Computed values

| Formula | Symmetry | Case | Functional | Remark | Result |
|---|---|---|---|---|---|
| Mo8Cr | I4/mmm, #139 | - | r²SCAN-L | doubtful: it includes the strain energy of another functional's geometry | ΔHf 0.0 eV atom⁻¹ |
| Pd6ZnBi | P4/mmm, #123 | Pb substitutional on Bi, 1 in 4 | optB88-vdW | - | average DOS within approximately ±0.4 eV of the Fermi level 0.711 states/eV per atom |
| o-SiP2 | Pnma, #62 | 2D sheet, 3 layers | HSE06+D3(BJ) | doubtful | CBM effective mass 0.24 m0 |
| ordered Cd0.5Hg0.5S | P-4m2, #115 | (100)-oriented surface, 14.5 Å film | Stillinger-Weber (force field) | - | surface formation energy 0.8 J/m² |
| FeIr2 | C2/m, #12 | (001)-oriented surface, 12.1 Å film | HSE12s | not the ground state | calculated band gap 0.0 eV |
| Ti3Pd4In2 | P-3m1 | (10-10) surface, 3.8 Å film | PBEsol | - | calculated band gap 0.0 eV |
| ZrGa2Al3 | C2/c, #15 | (001)-oriented surface, 11.7 Å film | HSE12s | - | vacuum work function 4.1 eV |
| MgAl2SnO6 | R3 | - | HSE06 | - | calculated band gap 5.2 eV |
| Ga5AlP5As | P1, #1 | Te substitutional on P (site 5 of 5), 1 in 10 | HSE06 | - | energy of substitution 1.5 eV |
| ZrTaSn2S8 | P2/m, #10 | neutral vacant S site (site 1 of 4), 24-atom cell | rev-vdW-DF2 | - | average DOS within approximately ±0.4 eV of the Fermi level 0.259 states/eV per atom |
| InGa3Al3As7 | R3m | neutral Al-on-As antisite (site 3 of 7), 42-atom cell | TASK | doubtful: the moment doesn't fit the electron count, so bands are partly filled on this k-mesh | calculated maximum bandgap in the neighbourhood of the Fermi energy 0.538 eV; calculated HOMO-LUMO energy gap ΔEHL 0.000 eV |
| CaAuGa | C2/m, #12 | (001)-oriented surface, 10.7 Å film | PBEsol | - | average DOS within approximately ±0.2 eV of the Fermi level 0.420 states/eV per atom |
| Hf3ZrCo4Ni4In4 | P-43m, #215 | - | HSE12s | - | average DOS within approximately ±0.4 eV of the Fermi level 0.197 states/eV per atom; spin polarisation of the electronic states near the Fermi level 35.27 %; largest single-site spin moment (m_max) 1.873 Bohr magnetons; mixing energy relative to HfCoNiIn and ZrCoNiIn in the F-43m structure 0.165 meV per atom |
| CdZn2S2Te | P3m1 | (11-20) surface, 8.1 Å film | HISS | - | calculated band gap 2.8 eV |
| Zr2HfSiO8 | I-4 | - | r2SCAN | - | ρ 6.712 g/cc; mean nearest-neighbor separation 1.878 Å; unit-cell parameter a 4.951 Å; cell parameter along the c axis 10.44 Å; mean bond length at the Si site for 4-fold coordination 1.663 Å |
| Pt3ZrTeSe7 | P3m1, #156 | neutral native Zr interstitial, 36-atom cell | N12 | - | average DOS within approximately ±0.4 eV of the Fermi level 0.391 states/eV per atom |
| Mn2HfWO8 | Cmmm, #65 | (010)-oriented surface, 7.0 Å film | r2SCAN | not the ground state | calculated band gap 1.1 eV |
| GaAlBAs3 | Cm, #8 | (010)-oriented surface, 7.5 Å film | PBEsol | - | calculated lowest direct bandgap 0.554 eV |
| Ba4SrAu2O8 | I4/mmm, #139 | - | HSE06 | - | calculated maximum bandgap in the neighbourhood of the Fermi energy 2.804 eV; calculated HOMO-LUMO energy gap ΔEHL 2.804 eV |
| Ti3TaNb | C2/m, #12 | (110)-oriented surface, 6.4 Å film | r2SCAN | - | average DOS within approximately ±0.2 eV of the Fermi level 1.490 states/eV per atom |
| K2TiBr4I2 | C2/m | - | rev-vdW-DF2 | - | calculated lowest direct bandgap 1.348 eV |
| Ca2Rh | I4/mcm, #140 | (101)-oriented surface, 4.6 Å film | r2SCAN | - | calculated band gap 0.0 eV |
| Rb2ScAgF6 | Fm-3m | neutral Rb vacancy, 30-atom cell | r2SCAN | - | calculated maximum bandgap in the neighbourhood of the Fermi energy 4.279 eV; calculated HOMO-LUMO energy gap ΔEHL 0.000 eV |
| Zr6C2N3O | C2/m, #12 | - | HISS | - | average volume per atom 12 A^3/atom |
| Mg3PdAl | Pmmn, #59 | - | BEEF-vdW | doubtful: it relaxed to a cell whose proportions differ from the given one's by over 8% | average volume per atom 20 A^3/atom |
| Mg8PdAu2 | Immm | (001) surface, 18.7 Å film | r2SCAN | - | surface formation energy 1.0 J/m² |
| Ta3Ir5 | Cmmm, #65 | neutral antisite Ir on the Ta sublattice (next to 10 Ir and 2 Ta), 32-atom cell | PBEsol | - | average DOS within approximately ±0.4 eV of the Fermi level 0.609 states/eV per atom |
| LaTl2BiSe4 | P2/m, #10 | neutral vacant Bi site, 32-atom cell | HSE06 | - | calculated maximum bandgap in the neighbourhood of the Fermi energy 0.953 eV |
| ZnGeO3 | Pnma | Ag substituting for Zn, 1 in 8 | GW (G₀W₀@r²SCAN) | doubtful | calculated maximum bandgap in the neighbourhood of the Fermi energy 2.139 eV |
| NiAl7 | Fm-3m | Sn substituting for Al (next to 12 Al), 1 in 28 | HSE06 | - | energy of substitution 1.3 eV |
| ZnSiO3 | Pnma | neutral O vacancy (4-fold site), 40-atom cell, from the pure elements | SevenNet-l3i5 (machine-learned potential) | - | formation energy 5.2 eV |
| Hf5S5Se3Te2 | Cm, #8 | neutral antisite Se on the Te sublattice (site 1 of 2), 30-atom cell, from the pure elements | optB88-vdW | doubtful: it includes the strain energy of another functional's geometry | formation energy -1.0 eV |